crystal  symmetry  method  remark  result
AlMoTi2  P4_2/mmc, no. 131  HSEsol  -  volume 15 Å³/atom
BaPd2Sn2  P-1, no. 2  DFT (PBEsol)  -  density of states within about 0.4 eV of the Fermi level 0.530 states/eV per atom
Al3BiPSb  P3m1, no. 156  N12  -  energy of formation 0.0 eV/atom
Ni2PdTi2  C2/m, no. 12  DFT (r2SCAN)  doubtful: it relaxed to a cell whose proportions differ from the given one's by over 8%  density of states within about 0.4 eV of the Fermi level 0.724 states/eV per atom; shear modulus (Hill average) 40.14 GPa; Young's modulus (Hill average) 111.4 GPa; highest zone-centre vibration of the computed cell 315.7 cm⁻¹; energy of mixing from Ti2Ni3 and Ti2Pd3 in the C2/m structure 23.80 meV/atom; Poisson's ratio (Hill average) 0.388